compound & system & theory & remark & activation barrier [eV] \\
\hline
a-SiO$_2$ slab with 4.1 surface OH per nm² & reaction C4H7O2* + H* → C3H8 + CO2* at a full inhibitor layer of butanoic acid (bound by nPrCOOH + OH* → C4H7O2* + H2O; 3.4 per nm²), 1.45 nm² cell & HSE06-D3(BJ)//r²SCAN+rVV10 & r2SCAN+rVV10 missed its lab check on layers' densities and losses; a higher saddle may lie on the way; one patch of a glass that a learned potential made; the slab has a lower form & 3.82 \\